DFT results

Within PBEsol, an individual Mo adatom on Pt(111) in the presence of 0.25 ML of coadsorbed I (remark: functionals disagree on its spin; the added element's arrangement is assumed) is found to have an adatom–Pt bond length (shortest) at the lowest-barrier diffusion transition state of 2.35 Å, an adatom z coordinate at the saddle point of the easiest hop, with the clean surface's topmost atom at z = 0 of -0.27 Å, a Bader charge at the transition state for the most favourable hop of 1.06 e and an unsigned Hirshfeld spin moment of the adatom in the transition state for the easiest hop of 0.00 μ_B.